Calculated properties

| crystal | system | method | remark | result |
|---|---|---|---|---|
| unsaturated bond on a Si atom bonded to three other Si atoms, close to the interface of HfO2 on Si(001) | 0.7 Å into the Si from interface 2, the lower (001) face of Si against HfO2, total charge 0, reaction: Si• + H2 → Si-H + H | HSE06 + transition-state theory with a kT/h prefactor | one path at one site in one model; the bonds that change differ from those named; the released atom ends up bonded, not free; this method missed its lab check | log10 of the zero-point-corrected forward rate per second (at 125 °C) 3.3; log10 of the zero-point-corrected forward rate per second (at 400 °C) 7.5; log10 of the zero-point-corrected reverse rate per second (at 125 °C) 3.5; log10 of the zero-point-corrected reverse rate per second (at 400 °C) 7.6 |
| near-interface Si dangling bond (back bonds: 2 Si, 1 O) in a HfO2/SiO2/Si(001) stack | 0.6 Å into the Si from interface 1, the upper (001) face of Si against SiO2, total charge 0, reaction: Si-H → bare Si + H in a nearby bond | RPBE + transition-state theory with a kT/h prefactor | one path at one site in one model; the same calculation in HSE06 missed its lab check | log10 of the zero-point-corrected forward rate per second (at 125 °C) -22.3; log10 of the zero-point-corrected forward rate per second (at 400 °C) -7.7 |